First-principles data

[r²SCAN on PBEsol geometries] Cu (Fm-3m, No. 225), substitutional Ga on the Cu site at the 1/2⟨110⟩ 60° dislocation, 1/2⟨110⟩(111) slip system, dislocation line along ⟨110⟩, one defect every 7.6 Å along the dislocation (remark: this method missed its lab check): binding energy to the dislocation (positive = attractive) = 0.11 eV
[rev-vdW-DF2] OH on Br/Mo(110) at an Br precoverage of 5.3 atoms/nm², simulation cell of 1.12 nm² in the surface plane: Bader charge on the adsorbate (net) = -0.62 e, ΔΦ (after minus before adsorption) = -0.26 eV, top harmonic vibrational frequency of the adsorbed species = 3607 cm^-1